Computed values

At the RPBE//rev-vdW-DF2 level, CNH2* → NH2* + C* on the Si/Ti-terminated C54-TiSi2(131) surface (a < b < c) (remark: the surface itself rearranges) shows an activation barrier from the adsorbed reactant of 1.14 eV.
According to RPBE//rev-vdW-DF2, the reaction Ni(CH2CHCH2)(Cp)* → Ni(Cp)* + CH2CHCH2* on Si-terminated NiSi2(111) (remark: DFT didn't follow the whole path) has an activation barrier from the adsorbed reactant of 0.27 eV and an energy of the transition state relative to the gas-phase reactant of -0.18 eV.
According to RPBE//rev-vdW-DF2, MoO2F2(ads) → MoOF2(ads) + O(ads) on Mo(110) at a H precoverage of 10.7 nm⁻² (slab cell with a surface area of 1.12 nm²) (remark: only an estimate, as no saddle converged) has an activation barrier from the adsorbed reactant of 0.27 eV and an energy of the transition state relative to the gas-phase reactant of -1.65 eV.
According to r2SCAN+rVV10//rev-vdW-DF2, the decomposition step of surface-bound cyclic C(CCH2)CHCHCHCH to cyclic C(CCH)CHCHCHCH plus adsorbed H on Al/Ir-terminated IrAl(110) (remark: the same calculation in rev-vdW-DF2 missed its lab check) has an activation barrier from the adsorbed reactant of 0.69 eV and an energy of the transition state relative to the gas-phase reactant of -2.85 eV.
According to RPBE//rev-vdW-DF2, the reaction Ru(chd)(CO)3* → Ru(chd)(CO)2* + CO* on Ru/Si-terminated CsCl-type RuSi(110) precovered with 12.9 Si per nm² (1.7 nm² cell, chd: 1,3-cyclohexadiene) (remark: the reactant is unbound in this method, so this means little) has an activation barrier from the adsorbed reactant of 1.55 eV.
At the rev-vdW-DF2 level, the reaction acac* → CH3C(O)CHC(CH2)O* + H* on Si-terminated MnP-type RhSi(011) (axes b < a < c) (acac: acetylacetonate) (remark: this method missed its lab check) shows an activation barrier from the adsorbed reactant of 0.57 eV.
At the optB88-vdW//rev-vdW-DF2 level, the bond scission of adsorbed AlH3Cl that gives AlH3* and Cl* on ruthenium (0001) (remark: the same calculation in rev-vdW-DF2 missed its lab check; DFT didn't follow the whole path) shows an activation barrier from the adsorbed reactant of 0.76 eV.
At the optB88-vdW//rev-vdW-DF2 level, the surface dissociation step CH3CH* + * → CH2CH* + H* on Al/Rh-terminated RhAl(110) (remark: the same calculation in rev-vdW-DF2 missed its lab check) shows an activation barrier from the adsorbed reactant of 0.57 eV.
At the rev-vdW-DF2 level, the reaction CH2CH* → C2H2* + H* on Si-terminated tetragonal MoSi2(112) (remark: this method missed its lab check; the surface itself rearranges) shows an activation barrier from the adsorbed reactant of 1.45 eV.
At the RPBE//rev-vdW-DF2 level, the elementary step CH3CHC* → CH2CHC* + H* on β-Mo2N(001) (Mo/N termination) shows an activation barrier from the adsorbed reactant of 0.98 eV.
According to RPBE//rev-vdW-DF2, the reaction Rh(acac)(cod)* → Rh(cod)* + acac* on Rh(111) precovered with 3.8 NH per nm² (1.57 nm² cell, acac: acetylacetonate, cod: 1,5-cyclooctadiene) (remark: DFT didn't follow the whole path; the reactant is unbound in this method, so this means little) has an activation barrier from the adsorbed reactant of 0.35 eV.
At the RPBE//rev-vdW-DF2 level, the reaction Ir(MeCp)* → Ir(cyclo[C(CH2)CHCHCHCH])* + H* on Ir(111) (remark: the barrier may be too low, as DFT didn't follow the whole path) shows an activation barrier from the adsorbed reactant of 1.10 eV.
At the RPBE//rev-vdW-DF2 level, the reaction AlCpCl2* → AlCl2* + (Cp)* on Al-terminated RuAl(100) (remark: the saddle has no imaginary mode on a rigid slab; close to its periodic image, so may depend on the cell's size; the saddle is mainly another motion than the bond's breaking) shows an activation barrier from the adsorbed reactant of 0.91 eV and an energy of the transition state relative to the gas-phase reactant of -0.33 eV.
According to RPBE//rev-vdW-DF2, the elementary step Al(CH3)Cl2* + * → AlCl2* + CH3* on Cu(111) has an activation barrier from the adsorbed reactant of 0.76 eV and an energy of the transition state relative to the gas-phase reactant of 0.61 eV.
According to optB88-vdW//rev-vdW-DF2, the reaction Ni(Me-amd)* → Ni* + Me-amd* on Al/Ni-terminated NiAl(110) (Me-amd: N,N'-dimethylacetamidinate) (remark: the same calculation in rev-vdW-DF2 missed its lab check; the saddle has no imaginary mode on a rigid slab) has an activation barrier from the adsorbed reactant of 0.44 eV.
At the rev-vdW-DF2 level, the elementary step CO* → C* + O* on CoSi(100) (Co/Si-terminated) (remark: this method missed its lab check) shows an activation barrier from the adsorbed reactant of 2.74 eV and an energy of the transition state relative to the gas-phase reactant of 0.65 eV.
At the rev-vdW-DF2 level, O loss from CoO(MeC(NMe)2)* on Co(0001) giving Co(MeC(NMe)2)* + O* (Me-amd: N,N'-dimethylacetamidinate) (remark: this method missed its lab check) shows an activation barrier from the adsorbed reactant of 0.94 eV.
At the rev-vdW-DF2 level, splitting of chemisorbed CH3CHCH into adsorbed CH2CHCH and a hydrogen adatom on Si-terminated TaSi2(10-12) (remark: this method missed its lab check) shows an activation barrier from the adsorbed reactant of 1.30 eV.
At the RPBE//rev-vdW-DF2 level, the bond scission of adsorbed SiF2(CH3)2 that gives SiF(CH3)2* and F* on tungsten (110) (remark: DFT didn't follow the whole path; the reactant is unbound in this method, so this means little) shows an activation barrier from the adsorbed reactant of 0.57 eV.
According to rev-vdW-DF2, splitting of chemisorbed AlF2 into adsorbed AlF and a fluorine adatom on Al-terminated Al3Ti(110) (remark: this method missed its lab check) has an activation barrier from the adsorbed reactant of 0.59 eV.
At the rev-vdW-DF2 level, CHCC* dissociation to CH* and C2* on the Si-terminated CoSi2(111) surface at a precoverage of 8.1 O nm⁻² (slab cell with a surface area of 1.12 nm²) (remark: this method missed its lab check on clean surfaces' barriers; the surface itself rearranges; the layer rearranges into a lower form than its reference; an adsorbed state may be short-lived; the layer has a lower arrangement that the search missed; the barrier may be too high, as the path starts above the reactants' lowest state; counts from the reactant's rearranged layer; the top may be too high, as its layer is in a higher form than the reactant's; the search may have missed a lower arrangement of the layer; may include a further rebuilding of the surface) shows an activation barrier from the adsorbed reactant of 1.96 eV and a reverse activation barrier from the separately adsorbed products of 0.61 eV.
According to r2SCAN+rVV10//rev-vdW-DF2, SiBrCH3(ads) → CH3(ads) + SiBr(ads) on Si-terminated t-WSi2(112) (remark: the same calculation in rev-vdW-DF2 missed its lab check; a much lower path may exist) has an activation barrier from the adsorbed reactant of 1.37 eV.
According to rev-vdW-DF2, the dissociation of SiH3OC(CH3)(CHC(CH3)(O))* into acac* and SiH3* on Si-terminated PtSi(011) (b < a < c setting) (acac: acetylacetonate) (remark: this method missed its lab check; a lower, chelated state may have been missed; the saddle is mainly another motion than the bond's breaking) has an activation barrier from the adsorbed reactant of 1.14 eV.
At the optB88-vdW//rev-vdW-DF2 level, the reaction Ta(CH3C(CH2)(CH3)N)(N(CH3)2)3* → Ta(N(CH3)2)3* + CH3C(CH2)(CH3)N* on Al-terminated Al3Ta(110) (remark: the same calculation in rev-vdW-DF2 missed its lab check) shows an activation barrier from the adsorbed reactant of 2.17 eV.